compound & system & theory & remark & result \\
\hline
SiH₂I₂ adsorbed on the clean m-ZrO₂(1̄11) surface & intact molecule, surface coverage 0.75 nm^-2 & RPBE-D3//r2SCAN+rVV10 & not checked against measurements; partly dissociated, with a bond stretched by over 18%; at best metastable, as a reacted form is lower in r2SCAN+rVV10 & adsorption energy (negative if bound) -1.48 eV \\
SiH₂Cl₂/Si₀.₅Ge₀.₅(100)-p(2×2), bare surface, buckled dimers & intact molecule, surface coverage 0.82 nm^-2 & RPBE-D3//r2SCAN+rVV10 & the same calculation in r2SCAN+rVV10 missed its lab check; one random arrangement of the alloy; at best metastable, as a reacted form is lower in r2SCAN+rVV10 & adsorption energy (negative if bound) -0.35 eV \\
HfCl₄ adsorbed on the clean RuAl(110) surface & intact molecule, surface coverage 1.00 nm^-2 & vdW-DF2 & the same calculation in r2SCAN+rVV10 missed its lab check; at best metastable, as a reacted form is lower in r2SCAN+rVV10 & adsorption energy (negative if bound) -1.04 eV \\
NO adsorbed on Si-CH₃-terminated a-SiO₂ (4.1 Si-CH₃ nm⁻²) & intact molecule, surface coverage 0.69 nm^-2 & ωB97M-V//r2SCAN+rVV10 & not checked against measurements; one small patch, and a learned potential made the glass; at best metastable, as a reacted form is lower in r2SCAN+rVV10 & adsorption energy (negative if bound) -0.24 eV \\
CoCp2 adsorbed on 4H-SiC(0001), with one OH on each top Si atom & intact molecule, surface coverage 1.02 nm^-2 & RPBE-D3//r2SCAN+rVV10 & not checked against measurements; the gap nearly closes, so it's sensitive to the cell and method; an idealized termination & adsorption energy (negative if bound) -0.52 eV \\
ZnEt2 adsorbed on bare α-Al2O3(0001) & intact molecule, surface coverage 0.73 nm^-2 & RPA@PBEsol//r2SCAN+rVV10 & not checked against measurements; at best metastable, as a reacted form is lower in r2SCAN+rVV10 & adsorption energy (negative if bound) -1.79 eV \\
BH₃ on clean Cu(111) & intact molecule, surface coverage 1.14 nm^-2 & rev-vdW-DF2 & the same calculation in r2SCAN+rVV10 missed its lab check; counts from the monomer, though the vapour can be largely dimers & adsorption energy (negative if bound) -1.43 eV \\
adsorbed SiCl₄ on fluorinated monoclinic-phase HfO₂(001) with a bridging F density of 7.6 nm⁻² & intact molecule, surface coverage 0.95 nm^-2 & RPA+rSE@PBEsol//r2SCAN+rVV10 & not checked against measurements; one of several forms of this termination; the surface is metastable, as it has a lower form; at best metastable, as a reacted form is lower in r2SCAN+rVV10 & adsorption energy (negative if bound) -0.55 eV \\
1,3-c-C6H8 adsorbate on Ir(211) & chd: 1,3-cyclohexadiene & RPBE//rev-vdW-DF2 & the same calculation in rev-vdW-DF2 missed its lab check & adsorption energy (negative if bound) -2.04 eV; formation energy (against CH4(g) and H2(g)) 5.22 eV \\
SiH2I2 adsorbed on Si-terminated ZrSi2(021) (axes c < a < b) & - & rev-vdW-DF2 & this method missed its lab check; some starts fell apart, so it may be short-lived & adsorption energy (negative if bound) -0.70 eV; formation energy (against HI(g), SiH4(g) and H2(g)) -2.03 eV \\
cyclo[CH2CH2CH2CH2CH2CH2] adsorbed on Ru(10-15) & - & optB88-vdW//rev-vdW-DF2 & the same calculation in rev-vdW-DF2 missed its lab check & adsorption energy (negative if bound) -0.89 eV; formation energy (against CH4(g) and H2(g)) 2.94 eV \\
NH₃ adsorbed on the clean m-WO₃(001) surface & intact molecule, surface coverage 0.92 nm^-2 & RPBE-D3//r2SCAN+rVV10 & - & adsorption energy (negative if bound) -1.20 eV \\